Calculated properties

Task: estimate the DFT-HSE06 result for SnZn₂GeAs₄ (I4̄).
Answer: computed bandgap energy 0.88 eV

Q: What does DFT-HSE06 give for SrTi₂Nb₂O₆ (strontium titanium niobium oxide) (P4/mmm)?
A: The computed bandgap energy is 0.00 eV.

Task: estimate the DFT-HSE06 result for Sr₃Ga₂O₆ (strontium gallium oxide) (P1).
Answer: computed bandgap energy 4.52 eV

Task: estimate the r²SCANh result for HfBe₈Sn₇As₁₆ (hafnium beryllium tin arsenide) (I4̄).
Answer: computed bandgap energy 1.40 eV

Q: What does DD-r²SCANH with spin-orbit coupling give for Cs₂RbYBr₆ (cesium rubidium yttrium bromide) (Fm3̄m)?
A: The computed bandgap energy is 7.13 eV.

Task: estimate the DFT-HSE06 result for TiPmSbO₆ (P312) (remark: 4f levels left out).
Answer: computed bandgap energy 4.67 eV

Task: estimate the DFT-HSE06 result for Ca₂BiMnO₆ (calcium bismuth manganese oxide) (P2₁/c).
Answer: computed bandgap energy 0.00 eV

Q: What does DFT-HSE06 give for dehydroxylated pyrophyllite (Al₂Si₄O₁₁)?
A: The computed bandgap energy is 6.12 eV.